Calculated properties

Within G0W0@ωB97X-D3(BJ)//ωB97X-D3(BJ), gaseous Ga(OAc)3 (name: tris(acetato)gallium) (remark: not checked against measurements) is found to have an ionization energy of occupied level 2, counted from the highest, degenerate levels grouped of 11.5 eV, an ionization energy of occupied level 3, counted from the highest, degenerate levels grouped of 11.7 eV, an ionization energy of occupied level 4, counted from the highest, degenerate levels grouped of 12.0 eV, an ionization energy of occupied level 5, counted from the highest, degenerate levels grouped of 14.1 eV, an ionization energy of occupied level 6, counted from the highest, degenerate levels grouped of 14.1 eV and an ionization energy of occupied level 7, counted from the highest, degenerate levels grouped of 14.2 eV.
An ordered monolayer of the aminosilane C15H36N2Si (O-H* + R-SiMe2(NMe2) → O-SiMe2R* + HNMe2, R = 11-aminoundecyl) on α-quartz SiO2(0001) with 9.7 geminal silanols per nm² (1.95 molecules per nm², 2 per cell) was studied in BEEF-vdW on rev-vdW-DF2 geometries (remark: this kind of calculation missed its lab check; such changes were mostly too negative), where its work function shift relative to the uncoated surface, from the vacuum potential step in the absence of band bending equals -0.85 eV.
Within DD-RSH-CAM, Ta on C's site in Si2CN4 in Aea2 (remark: spin-orbit coupling matters here, and is left out; less sure for a partly filled d or f shell; an unsure finite-size correction; the carriers may be the host's own; a charge may not be stable; this method missed its lab check) is found to have a (-5/-3) CTL above the VBM of 7.05 eV and a (-5/-3) CTL below the CBM of 0.41 eV.
A C atom (bonded to 2 H, C and Si) of intact adsorbed (3-aminopropyl)triethoxysilane on (-111)-oriented monoclinic ZrO2 after surface hydroxylation (4.5 × 10¹⁴ OH/cm² in bridging sites) (coverage = 0.75/nm2) was studied in PBEsol ΔSCF on r²SCAN+rVV10 geometries (remark: not checked against measurements; a bond of the surface opens), where its core-level C 1s binding-energy shift (relative to C bonded to 2 H, C and Si in gaseous APTES) equals 0.29 eV.
Within PBEsol on rescaled r²SCAN geometries, the V_Ta–Cl complex in hexagonal tantalum nitride in P-6m2 (Cl coordination: 6 N + 7 Ta, vacancy E_f included, Cl ref.: HCl with H2 evolved, Ta ref.: pure element) (remark: not checked against measurements) is found to have an energy of solution ΔE_sol (ZPE not included) of 7.55 eV and a solution energy including r2SCAN zero-point energy of 7.55 eV.
monoclinic HfO2, space group P21/c, with La on 6.25% and P on 6.25% of cation sites (unstressed, disorder represented by a single Hf28La2P2O64 quasirandom cell) was studied in r²SCAN+rVV10, where its lattice parameter β of the monoclinic cell equals 99.2 deg and its V per cation equals 35.28 Å^3.
Within HSE06 on r²SCAN geometries, an O atom (bonded to 3 In and 1 Zn; 3.03 Å from the defect) at an O vacancy holding one H (charge +1; as H on metal; the missing O was bonded to 3 In; nearest metals In at 1.9 Å, In at 2.0 Å, In at 2.1 Å, In at 3.6 Å and In at 3.7 Å) in amorphous In-Zn mixed oxide with a molar In-to-Zn ratio of 5:1 (remark: such values missed their lab check; a learned potential made the glass) is found to have an electric quadrupole coupling constant C_Q of the O-17 nucleus of 1.28 MHz.
An ordered monolayer of the phosphonic acid C6H7O3P (R-PO(OH)2 → RPO3H* + ½ H2, R = phenyl) on pristine (001) surface of β-Mo2N (packing density 3.69 molecules/nm², 2 per supercell) was studied in optB88-vdW on rev-vdW-DF2 geometries (remark: not checked against measurements; r2SCAN+rVV10's magnetism here may be an artefact; the uncoated surface has a lower, rebuilt form; protons moved, so the layer isn't quite the equation's product), where its energy of reaction per attached molecule starting from the unfunctionalised substrate and the gas (negative if downhill) equals -3.85 eV.